DFT (PBEsol) run on layered perovskite Sr2MoO4 (I4/mmm), (101) surface finished: specific surface energy = 1.18 J/m2
r2SCAN+U run on Zn15NiW8O32 (P1, No. 1) finished: modulus of elasticity in shear = 45 GPa, Young's modulus (Y) = 115 GPa
r2SCAN+rVV10 run on Sr2CaO3(10-12) surface (P-3m1, No. 164) finished: ionisation energy = 3.89 eV
r2SCAN meta-GGA run on Hf3IrCu2(10-11) surface (P-3m1, No. 164) finished: work function = 3.52 eV
r2SCAN meta-GGA run on Sc2(CN2)3(01-12) surface (R-3c, No. 167) finished: ionisation energy = 6.62 eV
the study of a defect (r2SCAN, along one configuration coordinate) run on Li8TaNb7O24 (R3), Al on Ta's site finished: FWHM of the defect emission band at 300 K = 0.89 eV, defect electron-phonon coupling strength (Huang-Rhys S) = 15.9
r2SCAN meta-GGA run on Ac3Mg2Au3In (Amm2, No. 38) finished: incompressibility = 60 GPa
r2SCAN meta-GGA run on Ti2CrRh(100) surface (P4/mmm, No. 123) finished: specific surface energy = 2.50 J/m2
r2SCAN+rVV10 run on K2Nb3F9(001) surface (C2/m, No. 12) finished: semi-local DFT electron affinity (EA) = 2.55 eV, semilocal ionization energy = 4.20 eV
r2SCAN+U run on Ca2FeAlO5 (Ima2) finished: net magnetization = 0.00 Bohr magnetons per atom
r2SCAN+rVV10 run on Ag2CdGeTe3Se (P1), (10-1) surface (remark: perhaps lowered by a distortion) finished: specific surface energy = 0.39 J/m2
GW (G0W0@HSE06) run on MgHg4Te5 (I-4m2, No. 119), start: HSE06 finished: calculated Eg = 0.66 eV